We ran B3LYP-D4/C-PCM on the intermediate in the aqueous cleavage of the Si-F bond of Si(OH)3-F by OH⁻ (no further explicit waters, etchant at 1 mol/L, associative path; at this point: adduct) and found that its Si-F distance (bond to the leaving group) is 1.791 Å.
When the saddle point for gas-phase formation of SiF3SiF3 from SiF4 and SiF2 by insertion (singlet PES) is calculated with ωB97X-D3(BJ), the Si-F distance (breaking bond) is 1.79 Å, the Si-F Mayer bond order (breaking bond) is 0.65, the Si-Si distance (forming bond) is 2.40 Å, the Si-Si Mayer bond order (forming bond) is 0.74, the Si-F distance (forming bond) is 1.91 Å and the Si-F Mayer bond order (forming bond) is 0.49.